At the GGA-PBEsol level, AgPN2 (I-42d) shows a harmonic mean of the directional hole effective masses of 1.302 m0, a Hill shear modulus of 83.26 GPa, a Young's modulus (Voigt–Reuss–Hill average) of 219.3 GPa, an elastic constant C11 of 299.4 GPa and an elastic constant C12 of 130.7 GPa.
According to GGA-PBEsol, B1 CaS (+1.5% (001) biaxial strain) (remark: doubtful) has a conduction-band effective mass of 0.41 m0.